Crystal	Symmetry	System	Method	Length of the most stretched Zn–S bond at 0% shear strain [Å]	Length of the most stretched Zn–S bond at 1.4% shear strain [Å]	Length of the most stretched Zn–S bond at 3.5% shear strain [Å]	Length of the most stretched Zn–S bond at 7% shear strain [Å]	Length of the most stretched Zn–S bond at 10.5% shear strain [Å]	Length of the most stretched Zn–S bond at 14% shear strain [Å]
ZnS	P63mc, no. 186	wurtzite, (0001)[1-100] shear, all other stress components relaxed	r²SCAN	2.338	2.339	2.340	2.343	2.351	2.361